Computed values

r2SCAN+D3(BJ) gives a (1 0 0)-oriented surface of In2ScY2 (space group P4/mbm) (3.9 Å slab) a surface energy γ of 1.54 J m⁻².

N12-SX predicts that a (1 0 0)-oriented surface of F3KLi2 (space group I4/mmm) (7.5 Å slab) has a conduction band minimum below the vacuum level of 0.98 eV.

r2SCAN+rVV10 predicts that the V_Co (q = 0) defect in CoTi2W (space group P4/mmm) (32-atom supercell, referenced to the pure elements) (remark: doubtful: it includes the strain energy of another functional's geometry) has a formation energy E_f of 2.41 eV.

SCAN+rVV10 predicts that a (1 0 0)-oriented surface of N2OZr2 (space group C2/m) (15.6 Å slab) has a conduction band minimum below the vacuum level of 2.54 eV.

HSE06 predicts that a (10-11)-oriented surface of Au4Ga2In (space group R-3m) (10.9 Å slab) (remark: doubtful: it includes the strain energy of another functional's geometry) has a surface energy γ of 0.50 J m⁻².

HSE03 gives A15 Nb3Te a mean density of states in a window of roughly ±0.4 eV centred on E_F of 0.424 states/eV per atom.

r2SCAN predicts that a (10-10)-oriented surface of Au2CaIn (space group P63/mmc) (4.1 Å slab) has a nearest-neighbor distance averaged over all atoms of 2.854 Å, a slab thickness d between the centres of the outermost atoms of 2.741 Å and a minimum interatomic distance of 2.819 Å.

HSE06 gives the V_Nb (q = 0) defect in NbTa6 (space group R-3) (tantalum-rich, 35 atoms/cell) (remark: doubtful: it includes the strain energy of another functional's geometry) a formation energy E_f of 3.11 eV.

optB88-vdW predicts that CuLuSi (space group P63/mmc) has a mean density of states in a window of roughly ±0.2 eV centred on E_F of 0.359 states/eV per atom.

r2SCAN predicts that MnPd3PtZn3 (space group Pmmm) has a K_0 of 164 GPa.

PBEsol gives ordered LaTe0.75S0.25 (space group R-3m) a K_0 of 67 GPa.

SevenNet-0 (machine-learned potential) predicts that the (100) surface of ReCr2O6 (space group P42/mnm) (6.7 Å film) has a surface energy γ of 1.08 J m⁻².

HISS predicts that the Ge_Mn defect in Ga4Mn (space group R-3m) (1-in-6 replacement) has a mean density of states in a window of roughly ±0.4 eV centred on E_F of 0.282 states/eV per atom, a degree of spin polarisation around E_F of 1.86 %, a net spin magnetic moment per cell of 2.301 Bohr magnetons and a largest local spin magnetic moment μ_spin of 3.260 Bohr magnetons.

HSE06 gives a (0 1 0)-oriented surface of ordered Si1.5Ge0.5C (space group Cm) (9.3 Å slab) a mean density of states in a window of roughly ±0.2 eV centred on E_F of 0.147 states/eV per atom.

r2SCAN gives a (0 1 0)-oriented surface of Ba3CuIn (space group C2/m) (8.6 Å slab) a work function Φ of 2.13 eV.

r2SCAN predicts that BaCuMnSe3 (space group Cmcm) has a unit-cell parameter a of 4.051 Å, a b-axis length of 13.79 Å, a lattice parameter c of 10.05 Å, a theoretical density of 5.828 g cm⁻³, a nearest-neighbor distance averaged over all atoms of 2.602 Å and a minimum interatomic distance of 2.410 Å.

optPBE-vdW gives Ag2BaIn2 (space group Cmme) a mean density of states in a window of roughly ±0.4 eV centred on E_F of 0.618 states/eV per atom.

HSE06 gives the (100) surface of Pd5Cu2Sb (space group I4/mmm) (6.1 Å film) (remark: doubtful: it includes the strain energy of another functional's geometry) a surface energy γ of 1.32 J m⁻².

PBEsol gives Cd substituting for Pd in VPd3 (space group Pm-3m) (1 in 24) (remark: not the ground state; doubtful) a net spin magnetic moment per cell of 10.99 Bohr magnetons.

LDA gives a (1 1 0)-oriented surface of Pd4Pt4Zn (space group I4/mmm) (11.6 Å slab) a work function Φ of 5.51 eV.

HSE06 predicts that Cl6InK3 (space group R-3) has a computed widest DOS gap near the Fermi level E_F of 5.276 eV and a computed energy separation between the highest filled and lowest empty states of 5.276 eV.

PBEsol gives a (0 0 1)-oriented surface of Ni2PPd (space group Cmcm) (6.5 Å slab) a surface energy γ of 2.17 J m⁻².

PET-OMat-S (machine-learned potential) predicts that Br3INa (space group P-1) has a K_0 of 8 GPa.

PBEsol predicts that a (11-20)-oriented surface of CoFe4Mn2 (space group R3m) (4.9 Å slab) (remark: doubtful) has a surface energy γ of 3.16 J m⁻².